crystal, symmetry, functional, F_vib including zero-point energy at 50 K [meV atom⁻¹], F_vib including zero-point energy at 100 K [meV atom⁻¹], F_vib including zero-point energy at 200 K [meV atom⁻¹], F_vib including zero-point energy at 298 K [meV atom⁻¹], F_vib including zero-point energy at 600 K [meV atom⁻¹], F_vib including zero-point energy at 1000 K [meV atom⁻¹]
SrCaO₂, P4/mmm, r2SCAN meta-GGA, 46, 44, 32, 11, -95, -293
L12 Mn₃Rh, -, r2SCAN meta-GGA, 33, 30, 14, -12, -137, -362
Ag₂BeSnSe₄, I4̄2m, r2SCAN+rVV10, 29, 22, -3, -39, -191, -453
NaYP₂O₇ (sodium yttrium pyrophosphate), P2₁, r2SCAN meta-GGA, 88, 86, 76, 61, -20, -179
Ca2CdSb2, Pnma, r2SCAN+rVV10, 21, 15, -11, -49, -209, -481
BaGe₄O₉ (barium tetragermanate), P321, r2SCAN meta-GGA, 75, 73, 64, 48, -35, -199
KNaNdTaO₅, P4/nmm, r2SCAN meta-GGA, 57, 54, 42, 21, -81, -273
Pr₂O₂(CN₂), P3̄m1, r2SCAN meta-GGA, 80, 79, 68, 51, -39, -210
MgNb2O6, Pbcn, r2SCAN meta-GGA, 73, 72, 65, 51, -26, -183
α-samarium(III) sulfide, Pnma, r2SCAN meta-GGA, 33, 30, 12, -16, -145, -375
SrIn2SnO6, R-3, r2SCAN meta-GGA, 60, 58, 48, 30, -63, -242
Li₂Si₂O₅ (lithium disilicate), Pbcn, r2SCAN meta-GGA, 95, 95, 89, 78, 15, -121
TaIrSi, F4̄3m, r2SCAN meta-GGA, 39, 36, 22, -3, -120, -334
ReTe₂Cl₁₂, P1̄, r2SCAN+rVV10, 30, 24, 2, -32, -177, -428
Rb₂PbTh₂Te₆, C2/m, r2SCAN+rVV10, 13, 4, -31, -78, -267, -577
K₂Al₂Sb₂O₇, P3̄m1, r2SCAN meta-GGA, 66, 63, 50, 29, -70, -257